Relaxed structures from a DFT study of Ti on Si's site next to interstitial H in Si3N4 (P63/m)

They can include metastable forms and reference structures, such as a clean host or a free molecule. Learned potentials proposed many of the starting structures, and made any amorphous part.

A periodic cell (HN96Si71Ti, charge -3), relaxed in HSE06:
169
Lattice="0 -13.173 0 11.4082 -6.5865 0 -3.8027 6.5865 11.6245" pbc="T T T"
Ti 9.545 -8.281 0.618
N 8.648 -15.355 0.721
Si 5.482 -14.667 0.712
Si 10.036 -14.3 0.712
N 5.236 -12.952 0.72
N 1.371 -11.204 0.735
N 8.985 -11.184 0.74
Si -0.224 -10.503 0.73
Si 7.391 -10.474 0.718
N -0.004 -8.781 0.734
N 7.546 -8.815 0.71
N 4.784 -8.728 0.724
Si 1.588 -8.112 0.737
Si 6.259 -7.756 0.715
N 1.447 -6.398 0.735
N 8.981 -6.309 0.734
N 5.197 -4.599 0.723
Si 3.589 -3.877 0.73
N 3.933 -2.182 0.724
N 1.374 -2.408 0.805
Si 2.525 -1.187 0.753
Si 0.219 -2.704 2.074
N 10.389 -17.572 2.198
Si 7.853 -15.851 2.188
N 6.298 -15.095 2.172
N 2.438 -13.374 2.193
N 9.993 -13.383 2.187
Si 5.191 -12.006 2.174
Si 2.217 -11.661 2.181
Si 9.837 -11.642 2.176
N 3.806 -10.97 2.175
N 6.593 -11.007 2.187
Si 4.014 -9.252 2.172
N 2.418 -8.575 2.193
N 6.183 -6.788 2.177
Si 1.408 -5.441 2.179
Si 8.981 -5.444 2.165
Si 6.023 -5.064 2.172
N 2.844 -4.47 2.19
N 0.028 -4.44 2.206
N 7.606 -4.376 2.208
N 10.135 -8.597 2.436
Si 5.413 -14.683 3.598
Si 10.036 -14.325 3.64
N 5.21 -12.959 3.624
N 1.375 -11.206 3.634
N 8.978 -11.225 3.642
Si -0.212 -10.499 3.639
Si 7.408 -10.491 3.627
N 4.821 -8.754 3.63
Si 1.594 -8.111 3.64
Si 6.237 -7.737 3.621
N 1.423 -6.394 3.64
N 5.198 -4.606 3.636
Si 3.606 -3.916 3.627
N 1.077 -2.231 3.642
N 3.832 -2.198 3.609
Si 2.422 -1.182 3.629
N 8.649 -15.359 3.654
N 0.006 -8.783 3.651
N 7.608 -8.778 3.67
Si 9.209 -8.088 3.698
N 8.992 -6.359 3.663
N 6.247 -1.951 5.042
Si 5.183 -12.007 5.073
Si 2.211 -11.659 5.082
N 3.8 -10.971 5.073
N 6.588 -10.993 5.084
Si 4.018 -9.258 5.079
N 2.431 -8.561 5.092
N -1.405 -6.799 5.102
N 6.197 -6.791 5.083
Si 1.377 -5.429 5.077
Si 8.98 -5.423 5.103
Si -1.589 -5.071 5.09
Si 6.019 -5.063 5.085
N -0.003 -4.392 5.098
N 2.793 -4.428 5.076
N 7.605 -4.379 5.116
Si 0.213 -2.664 5.059
Si 7.826 -2.666 5.112
N 2.391 -0.207 5.082
N -1.015 2.176 5.1
N -1.37 -1.949 5.161
N 5.196 -12.955 6.516
N 1.379 -11.192 6.534
N 8.974 -11.22 6.547
Si 7.396 -10.501 6.54
N 0.001 -8.784 6.549
N 4.826 -8.761 6.531
Si 1.59 -8.109 6.54
Si 6.235 -7.743 6.533
N 1.398 -6.388 6.529
N 5.167 -4.626 6.528
Si 3.585 -3.913 6.526
N 1.011 -2.184 6.545
N 3.792 -2.194 6.481
Si 5.383 -1.508 6.468
Si 2.407 -1.16 6.531
N 8.618 -15.35 6.576
Si -0.213 -10.498 6.551
N 7.608 -8.787 6.552
Si 9.195 -8.092 6.578
Si -1.39 -7.749 6.563
N 8.999 -6.365 6.567
N 6.202 -1.954 7.876
Si 5.191 -12.038 7.997
N 3.814 -10.98 7.977
N 6.589 -11.003 7.992
Si 4.027 -9.263 7.99
N 2.437 -8.554 7.988
N -1.398 -6.799 8.011
N 6.221 -6.798 7.976
Si 1.365 -5.437 7.98
Si -1.6 -5.083 8.003
Si 5.998 -5.076 7.988
N -0.014 -4.396 7.992
N 2.76 -4.423 7.962
N 7.582 -4.376 8.02
Si 0.195 -2.679 7.991
N -1.387 -1.972 8.019
N 2.364 -0.196 7.976
Si -2.444 1.176 8.022
Si 2.218 1.527 7.987
N -1.018 2.174 8.002
Si 7.78 -2.644 8.074
N 3.704 -2.215 9.314
Si 5.316 -1.592 9.324
Si 7.393 -10.492 9.45
N 4.845 -8.758 9.43
N 7.604 -8.774 9.448
Si 1.593 -8.106 9.443
N 1.402 -6.381 9.434
N 5.099 -4.738 9.403
Si 3.573 -3.933 9.424
N 0.972 -2.166 9.448
Si 2.377 -1.154 9.431
N 5.213 0.17 9.435
N 1.393 1.989 9.433
N 0.004 -8.783 9.452
Si -1.413 -7.762 9.48
Si 6.233 -7.709 9.456
N -2.434 -4.631 9.455
Si -2.217 -1.508 9.466
N -2.384 0.211 9.461
Si -0.203 2.673 9.456
N -2.823 4.455 9.508
N 6.046 -2.487 10.483
N 3.809 -10.974 10.86
N 6.583 -10.982 10.888
Si 4.046 -9.272 10.885
N 2.484 -8.522 10.873
N -1.357 -6.798 10.928
N 6.203 -6.75 10.898
Si 1.378 -5.426 10.888
Si -1.594 -5.088 10.912
Si 6.047 -4.943 10.876
N -0.008 -4.391 10.9
N 2.777 -4.425 10.884
N 7.657 -4.382 10.934
Si 0.194 -2.671 10.908
N -1.396 -1.989 10.909
N 2.367 -0.204 10.879
Si 5.191 1.127 10.916
Si -2.416 1.18 10.921
Si 2.219 1.522 10.896
N -0.963 2.135 10.899
Si 7.688 -2.546 11.113
H 7.322 -0.92 11.556

A periodic cell (HN96Si71Ti, charge +1), relaxed in HSE06:
169
Lattice="0 -13.173 0 11.4082 -6.5865 0 -3.8027 6.5865 11.6245" pbc="T T T"
N 8.633 -15.359 0.721
Si 5.508 -14.666 0.718
Si 10.033 -14.332 0.719
Ti 2.372 -14.206 0.691
N 5.169 -12.973 0.721
N 1.384 -11.215 0.723
N 8.984 -11.204 0.721
Si -0.209 -10.502 0.724
Si 7.4 -10.502 0.723
N 0.005 -8.787 0.725
N 7.611 -8.79 0.726
N 4.826 -8.737 0.731
Si 1.592 -8.108 0.728
Si 9.199 -8.114 0.726
Si 6.242 -7.742 0.732
N 1.413 -6.381 0.727
N 9.031 -6.388 0.726
N 5.204 -4.687 0.726
Si 3.623 -4.045 0.722
N 0.945 -2.208 0.721
N 3.914 -2.289 0.873
H 3.841 -2.235 1.933
N 10.398 -17.586 2.181
Si 7.847 -15.862 2.182
N 6.272 -15.118 2.191
N 9.997 -13.382 2.167
Si 5.179 -12.005 2.184
Si 9.812 -11.66 2.173
Si 2.217 -11.582 2.215
N 3.816 -10.951 2.178
N 6.591 -11.008 2.172
Si 4.024 -9.235 2.182
N 2.427 -8.557 2.181
N 10.024 -8.561 2.188
N 6.222 -6.804 2.191
Si 1.373 -5.443 2.185
Si 9.001 -5.442 2.181
Si 6.041 -5.09 2.19
N -0.001 -4.403 2.19
N 2.795 -4.431 2.184
N 7.619 -4.398 2.178
Si 0.183 -2.691 2.201
N 2.396 -13.303 2.309
N 8.638 -15.358 3.633
Si 5.426 -14.673 3.647
Si 10.029 -14.322 3.621
N 5.207 -12.961 3.633
N 8.979 -11.205 3.622
Si -0.221 -10.483 3.642
Si 7.395 -10.503 3.629
N -0.002 -8.772 3.631
N 4.823 -8.751 3.638
N 7.607 -8.79 3.639
Si 1.592 -8.11 3.637
Si 9.193 -8.109 3.642
Si 6.234 -7.746 3.644
N 1.413 -6.384 3.636
N 9.021 -6.384 3.636
N 5.188 -4.618 3.63
Si 3.6 -3.942 3.648
N 1.018 -2.181 3.643
N 3.807 -2.194 3.585
N 1.374 -11.155 3.659
Si 2.399 -1.141 3.697
Si 5.181 -12.011 5.09
Si 2.208 -11.638 5.103
N 3.801 -10.973 5.087
N 6.583 -10.996 5.08
Si 4.013 -9.256 5.088
N 2.427 -8.555 5.089
N -1.411 -6.786 5.064
N 6.201 -6.791 5.09
Si 1.376 -5.434 5.088
Si 8.989 -5.434 5.089
Si -1.595 -5.063 5.075
Si 6.02 -5.07 5.091
N -0.001 -4.392 5.087
N 2.784 -4.411 5.089
N 7.607 -4.394 5.081
Si 0.206 -2.678 5.101
Si 7.824 -2.683 5.081
N -1.375 -1.971 5.092
N 6.236 -1.97 5.087
N 2.387 -0.197 5.129
N -1.022 2.181 5.092
N 8.626 -15.352 6.527
N 5.211 -12.967 6.536
N 8.977 -11.193 6.52
Si -0.214 -10.494 6.543
Si 7.391 -10.492 6.531
N -0.003 -8.777 6.546
N 4.819 -8.758 6.539
N 7.604 -8.778 6.541
Si 1.59 -8.105 6.538
Si 9.197 -8.105 6.543
Si -1.385 -7.739 6.505
Si 6.224 -7.739 6.542
N 1.409 -6.38 6.539
N 9.02 -6.379 6.542
N 5.178 -4.612 6.536
Si 3.593 -3.911 6.543
N 1.02 -2.179 6.549
N 3.801 -2.194 6.52
Si 5.394 -1.517 6.539
N 1.371 -11.196 6.553
Si 2.418 -1.155 6.567
N -1.419 -6.782 7.94
Si 5.183 -12.017 7.989
N 3.801 -10.977 7.993
N 6.58 -10.991 7.983
Si 4.013 -9.262 7.988
N 2.423 -8.557 7.994
N 6.192 -6.786 7.989
Si 1.379 -5.428 7.987
Si -1.597 -5.052 7.969
Si 6.014 -5.064 7.989
N -0.001 -4.389 7.994
N 2.783 -4.411 7.991
N 7.606 -4.391 7.986
Si 0.208 -2.673 7.999
Si 7.813 -2.677 7.976
N -1.374 -1.966 7.994
N 6.229 -1.973 7.984
N 2.399 -0.202 8.007
Si -2.42 1.157 7.992
Si 2.212 1.522 7.998
N -1.019 2.186 8
Si 7.381 -10.476 9.43
N 4.828 -8.766 9.438
N 7.599 -8.766 9.445
Si 1.594 -8.096 9.44
Si -1.393 -7.731 9.373
Si 6.221 -7.732 9.439
N 1.407 -6.376 9.443
N -2.43 -4.55 9.408
N 5.177 -4.619 9.442
Si 3.594 -3.918 9.442
N 1.021 -2.165 9.446
N 3.803 -2.204 9.434
Si -2.213 -1.52 9.443
Si 5.39 -1.522 9.434
Si 2.43 -1.16 9.448
N -2.387 0.206 9.444
N 5.217 0.203 9.439
Si -0.204 2.675 9.446
N -2.787 4.409 9.43
N -0.006 -8.772 9.504
N 1.38 1.973 9.456
N -1.413 -6.688 10.733
Si 5.199 -12.028 10.894
N 3.817 -10.987 10.895
N 6.596 -10.999 10.891
Si 4.04 -9.278 10.888
N 2.451 -8.555 10.885
N 6.192 -6.795 10.896
Si 1.375 -5.416 10.886
Si 6.008 -5.074 10.893
Si -1.587 -4.976 10.85
N 0.014 -4.357 10.9
N 2.788 -4.42 10.899
N 7.602 -4.404 10.882
Si 7.786 -2.692 10.868
Si 0.221 -2.644 10.902
N -1.376 -1.97 10.899
N 6.218 -1.976 10.886
N 2.42 -0.218 10.897
Si -2.43 1.146 10.894
Si 2.237 1.497 10.888
N -1.013 2.168 10.9

A periodic cell (HN96Si71Ti, charge +1), relaxed in HSE06:
169
Lattice="0 -13.173 0 11.4082 -6.5865 0 -3.8027 6.5865 11.6245" pbc="T T T"
N 8.649 -15.366 0.72
Si 5.488 -14.735 0.723
Si 10.039 -14.329 0.718
Ti 2.739 -14.148 0.726
N 5.04 -13.023 0.724
N 1.377 -11.211 0.727
N 8.989 -11.197 0.72
Si -0.214 -10.497 0.726
Si 7.391 -10.521 0.723
N 0.007 -8.784 0.724
N 7.6 -8.807 0.728
N 4.824 -8.741 0.731
Si 1.594 -8.107 0.728
Si 9.179 -8.129 0.727
Si 6.236 -7.745 0.734
N 1.415 -6.381 0.727
N 9.041 -6.399 0.727
N 5.206 -4.711 0.732
Si 3.642 -4.013 0.729
N 3.956 -2.333 0.725
N 0.908 -2.025 0.727
H 0.466 -1.095 0.727
N 10.399 -17.59 2.184
Si 7.855 -15.865 2.18
N 6.287 -15.12 2.19
N 10.004 -13.375 2.165
Si 5.15 -12.021 2.19
Si 9.818 -11.655 2.169
Si 2.203 -11.571 2.225
N 6.584 -11.044 2.164
N 3.806 -10.946 2.18
Si 4.022 -9.234 2.184
N 2.428 -8.554 2.181
N 10.027 -8.559 2.19
N 6.232 -6.811 2.194
Si 1.391 -5.441 2.182
Si 9.001 -5.446 2.184
Si 6.041 -5.095 2.193
N 0.014 -4.389 2.165
N 2.787 -4.41 2.177
N 7.623 -4.403 2.179
Si 0.182 -2.691 2.243
N 2.413 -13.282 2.334
N 8.646 -15.361 3.631
Si 5.408 -14.69 3.633
Si 10.03 -14.318 3.619
N 5.2 -12.969 3.634
N 8.987 -11.201 3.616
Si -0.226 -10.478 3.647
Si 7.392 -10.519 3.623
N -0.002 -8.768 3.627
N 4.826 -8.756 3.637
N 7.606 -8.803 3.633
Si 1.592 -8.106 3.636
Si 9.188 -8.113 3.649
Si 6.236 -7.752 3.645
N 1.412 -6.379 3.632
N 9.021 -6.389 3.64
N 5.185 -4.619 3.626
Si 3.601 -3.91 3.633
N 3.809 -2.189 3.627
N 1.368 -11.147 3.671
N 1.024 -2.166 3.653
Si 2.433 -1.141 3.703
Si 5.179 -12.019 5.089
Si 2.206 -11.641 5.111
N 3.801 -10.976 5.087
N 6.586 -11.006 5.076
Si 4.015 -9.259 5.087
N 2.432 -8.551 5.085
N -1.411 -6.782 5.062
N 6.204 -6.792 5.087
Si 1.385 -5.429 5.084
Si 8.987 -5.434 5.092
Si -1.59 -5.059 5.074
Si 6.016 -5.069 5.086
N 0.004 -4.387 5.079
N 2.788 -4.406 5.082
N 7.606 -4.394 5.082
Si 0.212 -2.672 5.111
Si 7.822 -2.681 5.076
N -1.373 -1.971 5.095
N 6.237 -1.97 5.081
N 2.386 -0.196 5.14
N -1.025 2.181 5.096
N 8.629 -15.35 6.523
N 5.211 -12.971 6.537
N 8.979 -11.19 6.518
Si -0.213 -10.492 6.547
Si 7.391 -10.495 6.528
N 0.001 -8.777 6.533
N 4.826 -8.763 6.535
N 7.605 -8.78 6.539
Si 1.594 -8.104 6.536
Si 9.197 -8.106 6.547
Si -1.381 -7.738 6.503
Si 6.226 -7.739 6.539
N 1.409 -6.379 6.533
N 9.018 -6.38 6.545
N 5.179 -4.613 6.536
Si 3.593 -3.912 6.54
N 3.803 -2.196 6.543
Si 5.395 -1.522 6.532
N 1.372 -11.195 6.561
N 1.023 -2.178 6.557
Si 2.423 -1.154 6.573
N -1.418 -6.781 7.937
Si 5.183 -12.021 7.988
N 3.803 -10.979 7.995
N 6.581 -10.995 7.98
Si 4.021 -9.265 7.986
N 2.436 -8.553 7.988
N 6.196 -6.785 7.987
Si 1.377 -5.432 7.984
Si -1.597 -5.054 7.968
Si 6.017 -5.063 7.986
N -0.002 -4.39 7.993
N 2.786 -4.421 7.992
N 7.609 -4.388 7.994
Si 0.209 -2.674 8.004
Si 7.818 -2.673 7.968
N -1.372 -1.965 7.997
N 6.232 -1.975 7.984
N 2.402 -0.204 8.016
Si -2.417 1.158 7.994
Si 2.213 1.521 8.006
N -1.018 2.184 8.004
Si 7.379 -10.477 9.429
N 0.007 -8.774 9.449
N 4.843 -8.773 9.433
N 7.603 -8.768 9.445
Si 1.606 -8.103 9.436
Si -1.37 -7.727 9.373
Si 6.228 -7.731 9.437
N 1.397 -6.382 9.438
N -2.435 -4.56 9.409
N 5.185 -4.618 9.445
Si 3.59 -3.934 9.447
N 3.803 -2.218 9.449
Si -2.212 -1.519 9.445
Si 5.386 -1.527 9.43
N -2.391 0.207 9.447
N 5.218 0.197 9.439
N -2.779 4.421 9.426
N 1.023 -2.171 9.451
Si 2.433 -1.167 9.453
N 1.382 1.97 9.464
Si -0.202 2.678 9.451
N -1.39 -6.695 10.743
Si 7.788 -2.691 10.835
Si 5.198 -12.032 10.894
N 3.82 -10.989 10.898
N 6.596 -11.003 10.892
Si 4.052 -9.278 10.885
N 2.485 -8.532 10.88
N 6.201 -6.789 10.894
Si 1.347 -5.435 10.883
Si 6.016 -5.07 10.895
Si -1.6 -4.984 10.854
N 2.781 -4.458 10.906
N 0.003 -4.36 10.901
N 7.619 -4.389 10.909
Si 0.218 -2.648 10.904
N -1.375 -1.968 10.9
N 6.224 -1.973 10.889
N 2.429 -0.224 10.9
Si -2.412 1.146 10.897
Si 2.239 1.492 10.896
N -1.017 2.177 10.907

A periodic cell (HN96Si71Ti, net moment 1 μB), relaxed in HSE06:
169
Lattice="0 -13.173 0 11.4082 -6.5865 0 -3.8027 6.5865 11.6245" pbc="T T T"
N 8.636 -15.365 0.719
Si 5.512 -14.678 0.722
Si 10.033 -14.333 0.715
Ti 2.444 -14.131 0.679
N 5.154 -12.979 0.722
N 1.387 -11.222 0.722
N 8.981 -11.205 0.72
Si -0.198 -10.508 0.724
Si 7.396 -10.505 0.723
N 0.005 -8.787 0.723
N 7.611 -8.793 0.728
N 4.824 -8.726 0.732
Si 1.59 -8.101 0.727
Si 9.208 -8.122 0.726
Si 6.246 -7.743 0.734
N 1.406 -6.376 0.727
N 9.035 -6.391 0.725
N 5.203 -4.712 0.725
Si 3.627 -4.035 0.722
N 0.925 -2.209 0.724
N 3.964 -2.316 0.869
H 3.844 -2.233 1.912
N 10.4 -17.586 2.182
Si 7.85 -15.865 2.183
N 6.29 -15.105 2.199
N 9.989 -13.382 2.161
Si 5.164 -12.007 2.184
Si 9.815 -11.655 2.172
Si 2.219 -11.606 2.223
N 6.585 -11.011 2.171
N 3.814 -10.94 2.178
Si 4.02 -9.233 2.18
N 10.013 -8.572 2.197
N 2.428 -8.546 2.179
N 6.23 -6.808 2.195
Si 1.37 -5.435 2.185
Si 9.005 -5.445 2.18
Si 6.041 -5.095 2.188
N -0.005 -4.403 2.201
N 2.801 -4.439 2.185
N 7.62 -4.402 2.177
Si 0.198 -2.677 2.174
N 2.428 -13.275 2.393
N 8.643 -15.367 3.634
Si 5.423 -14.674 3.648
Si 10.026 -14.322 3.613
N 5.22 -12.96 3.637
N 8.973 -11.209 3.621
Si -0.218 -10.479 3.642
Si 7.39 -10.507 3.627
N -0.005 -8.767 3.626
N 7.602 -8.794 3.646
N 4.819 -8.749 3.638
Si 1.59 -8.107 3.634
Si 9.192 -8.116 3.642
Si 6.233 -7.75 3.646
N 1.409 -6.383 3.636
N 9.02 -6.387 3.637
N 5.189 -4.621 3.628
Si 3.598 -3.938 3.646
N 1.018 -2.187 3.648
N 3.81 -2.196 3.605
N 1.377 -11.13 3.669
Si 2.397 -1.135 3.709
Si 5.18 -12.013 5.091
Si 2.204 -11.644 5.103
N 3.799 -10.976 5.089
N 6.58 -10.994 5.082
Si 4.01 -9.259 5.085
N 2.428 -8.551 5.087
N -1.419 -6.787 5.053
N 6.198 -6.792 5.091
Si 1.373 -5.435 5.086
Si 8.989 -5.436 5.087
Si -1.598 -5.063 5.072
Si 6.017 -5.071 5.089
N -0.004 -4.395 5.093
N 2.784 -4.416 5.089
N 7.605 -4.398 5.078
Si 0.207 -2.68 5.096
Si 7.822 -2.687 5.08
N -1.378 -1.974 5.095
N 6.237 -1.973 5.089
N -1.024 2.179 5.091
N 2.38 -0.2 5.156
N 8.624 -15.361 6.525
N 5.214 -12.969 6.538
N 8.974 -11.191 6.516
Si -0.214 -10.495 6.543
Si 7.39 -10.492 6.531
N -0.005 -8.779 6.535
N 4.818 -8.761 6.537
N 7.602 -8.777 6.544
Si 1.588 -8.106 6.536
Si 9.196 -8.106 6.544
Si -1.391 -7.743 6.491
Si 6.221 -7.741 6.542
N 1.409 -6.382 6.537
N 9.018 -6.38 6.541
N 5.175 -4.613 6.534
Si 3.59 -3.912 6.542
N 3.799 -2.196 6.529
Si 5.392 -1.52 6.539
N 1.371 -11.194 6.557
N 1.017 -2.187 6.554
Si 2.413 -1.159 6.577
N -1.428 -6.785 7.908
Si 5.183 -12.019 7.99
N 3.801 -10.98 7.992
N 6.576 -10.988 7.982
Si 4.011 -9.265 7.986
N 2.423 -8.558 7.991
N 6.185 -6.786 7.988
Si 1.376 -5.431 7.987
Si -1.602 -5.058 7.969
Si 6.011 -5.063 7.987
N -0.004 -4.394 7.996
N 2.78 -4.413 7.989
N 7.603 -4.394 7.978
Si 0.204 -2.678 8.002
Si 7.814 -2.679 7.983
N -1.374 -1.963 7.995
N 6.226 -1.978 7.983
N 2.397 -0.204 8.016
Si -2.423 1.157 7.992
Si 2.21 1.52 8.001
N -1.018 2.181 7.999
Si 7.382 -10.47 9.428
N 4.828 -8.769 9.434
N 7.594 -8.759 9.445
Si 1.592 -8.097 9.44
Si -1.398 -7.725 9.355
Si 6.216 -7.729 9.439
N 1.421 -6.376 9.44
N 5.171 -4.623 9.439
N -2.429 -4.52 9.396
Si 3.588 -3.923 9.444
N 1.017 -2.163 9.447
N 3.799 -2.209 9.432
Si -2.215 -1.518 9.444
Si 5.389 -1.529 9.436
N -2.391 0.207 9.443
N 5.218 0.199 9.438
Si -0.206 2.676 9.447
N -2.787 4.403 9.427
N -0.004 -8.775 9.483
Si 2.43 -1.165 9.451
N 1.381 1.97 9.458
N -1.381 -6.652 10.636
Si -1.586 -4.994 10.838
Si 5.204 -12.032 10.894
N 3.819 -10.991 10.894
N 6.597 -10.997 10.889
Si 4.04 -9.282 10.886
N 2.46 -8.551 10.882
N 6.184 -6.794 10.895
Si 1.36 -5.418 10.887
Si 6.011 -5.068 10.891
N 2.783 -4.424 10.9
N 7.599 -4.403 10.871
N 0.013 -4.345 10.903
Si 7.802 -2.679 10.899
Si 0.218 -2.641 10.905
N -1.376 -1.958 10.9
N 6.209 -1.987 10.88
N 2.428 -0.223 10.897
Si -2.433 1.154 10.894
Si 2.238 1.491 10.89
N -1.007 2.159 10.898

A periodic cell (HN96Si71Ti, charge -1), relaxed in HSE06:
169
Lattice="0 -13.173 0 11.4082 -6.5865 0 -3.8027 6.5865 11.6245" pbc="T T T"
N 8.648 -15.368 0.718
Si 5.479 -14.741 0.721
Si 10.024 -14.314 0.716
Ti 2.84 -13.922 0.728
N 5.086 -13.007 0.726
N 1.335 -11.152 0.728
N 8.994 -11.19 0.722
Si -0.232 -10.469 0.726
Si 7.397 -10.514 0.726
N -0.007 -8.753 0.723
N 7.609 -8.8 0.731
N 4.826 -8.732 0.734
Si 1.591 -8.098 0.729
Si 9.194 -8.124 0.727
Si 6.24 -7.744 0.736
N 1.406 -6.372 0.727
N 9.042 -6.393 0.726
N 5.188 -4.745 0.729
Si 3.646 -3.948 0.726
N 4.018 -2.331 0.722
N 0.891 -2.053 0.728
H 0.564 -1.081 0.728
Si 2.245 -11.66 2.134
N 10.38 -17.57 2.186
Si 7.849 -15.863 2.179
N 6.306 -15.099 2.201
N 9.983 -13.368 2.166
Si 5.153 -12.009 2.179
Si 9.822 -11.647 2.176
N 6.597 -11.033 2.171
N 3.825 -10.931 2.197
Si 4.018 -9.235 2.185
N 10.023 -8.561 2.198
N 2.436 -8.526 2.178
N 6.242 -6.813 2.199
Si 1.395 -5.431 2.181
Si 8.999 -5.438 2.183
Si 6.03 -5.097 2.183
N 0.012 -4.389 2.171
N 2.789 -4.41 2.175
N 7.614 -4.404 2.175
Si 0.197 -2.681 2.226
N 2.3 -13.304 2.453
N 8.648 -15.37 3.63
Si 5.399 -14.686 3.624
Si 10.027 -14.325 3.612
N 5.215 -12.962 3.632
N 8.989 -11.198 3.629
N 1.399 -11.117 3.638
Si -0.192 -10.487 3.633
Si 7.395 -10.517 3.63
N -0.003 -8.765 3.619
N 7.606 -8.801 3.645
N 4.824 -8.745 3.641
Si 1.592 -8.108 3.631
Si 6.236 -7.752 3.647
N 1.406 -6.379 3.633
N 9.022 -6.389 3.638
N 5.18 -4.626 3.624
Si 3.596 -3.905 3.627
Si 9.192 -8.114 3.651
N 1.013 -2.224 3.68
N 3.807 -2.193 3.66
Si 2.397 -1.167 3.726
Si 5.179 -12.019 5.084
Si 2.2 -11.651 5.071
N 3.803 -10.98 5.092
N 6.589 -11.004 5.085
Si 4.011 -9.266 5.082
N 2.435 -8.544 5.085
N -1.425 -6.793 5.054
N 6.206 -6.794 5.091
Si 1.382 -5.437 5.087
Si 8.994 -5.432 5.086
Si -1.598 -5.072 5.091
Si 6.014 -5.07 5.08
N -0.006 -4.408 5.102
N 2.786 -4.416 5.083
N 7.605 -4.399 5.074
Si 0.202 -2.697 5.122
Si 7.816 -2.684 5.068
N -1.378 -1.978 5.102
N 6.233 -1.972 5.079
N -1.013 2.172 5.085
N 2.371 -0.208 5.168
N 8.624 -15.369 6.514
N 5.218 -12.971 6.538
N 1.38 -11.196 6.548
N 8.98 -11.196 6.536
Si -0.205 -10.501 6.538
Si 7.397 -10.5 6.54
N -0.001 -8.784 6.515
N 4.824 -8.767 6.532
N 7.604 -8.782 6.546
Si 1.592 -8.109 6.535
Si -1.388 -7.749 6.491
Si 6.223 -7.746 6.539
N 1.411 -6.385 6.539
N 9.018 -6.382 6.539
N 5.174 -4.619 6.531
Si 3.587 -3.914 6.538
Si 5.39 -1.523 6.528
Si 9.197 -8.108 6.551
N 1.018 -2.195 6.569
N 3.798 -2.2 6.553
Si 2.413 -1.16 6.584
N -1.433 -6.797 7.909
Si 5.191 -12.018 7.989
N 3.807 -10.981 7.994
N 6.59 -10.996 7.992
Si 4.018 -9.266 7.984
N 2.435 -8.554 7.986
N 6.185 -6.793 7.986
Si 1.372 -5.436 7.993
Si -1.606 -5.069 8.012
Si 6.01 -5.072 7.981
N -0.005 -4.399 7.997
N 2.785 -4.423 7.992
N 7.6 -4.408 7.972
Si 0.204 -2.686 8.015
Si 7.807 -2.695 7.959
N -1.37 -1.958 8.001
N 6.225 -1.981 7.977
N 2.401 -0.205 8.023
Si -2.416 1.153 7.991
Si 2.213 1.52 7.996
N -1.013 2.171 7.994
Si 7.412 -10.486 9.444
N 0.006 -8.78 9.411
N 4.846 -8.779 9.426
N 7.602 -8.764 9.449
Si 1.599 -8.101 9.442
Si -1.403 -7.755 9.351
Si 6.225 -7.737 9.438
N 1.412 -6.377 9.444
N 5.186 -4.615 9.439
N -2.407 -4.533 9.444
Si 3.591 -3.932 9.446
N 3.802 -2.216 9.444
Si 5.387 -1.528 9.428
N -2.397 0.209 9.445
N 5.22 0.197 9.438
Si -0.204 2.681 9.45
N -2.79 4.363 9.4
N 1.021 -2.162 9.453
Si -2.212 -1.52 9.452
Si 2.432 -1.166 9.456
N 1.382 1.965 9.457
N -1.499 -6.719 10.625
Si 5.197 -12.024 10.893
N 3.812 -10.989 10.895
N 6.577 -10.982 10.891
Si 4.047 -9.276 10.88
N 2.505 -8.512 10.867
N 6.181 -6.782 10.888
Si 1.35 -5.424 10.897
Si -1.558 -5.075 10.948
Si 6.02 -5.06 10.893
N 2.794 -4.448 10.905
N 7.617 -4.389 10.904
N 0.021 -4.345 10.888
Si 7.802 -2.681 10.854
Si 0.214 -2.65 10.907
N 6.22 -1.975 10.881
N -1.367 -1.94 10.905
N 2.44 -0.226 10.9
Si -2.407 1.156 10.897
Si 2.228 1.491 10.899
N -1.012 2.176 10.901
